DFT results

crystal; space group; theory; largest on-site spin moment [Bohr magnetons]
K2BaMnV2O8; P-3m1, trigonal; r2SCAN; 4.455
MgAg2MnO4; P2/m, monoclinic; HSE06; 2.810